According to r²SCAN + dilute-defect thermodynamics, WSi2 (I4/mmm) (0.2 at.% excess Si) (remark: this method missed its lab check on diffusion in compounds; uses lower magnetic states in which it wasn't relaxed; may not be converged with the cell's size) has an E_a = E_f + E_m for diffusion in the ab plane mediated by W antisite-vacancy pairs at 300 °C, effective value of 10.67 eV.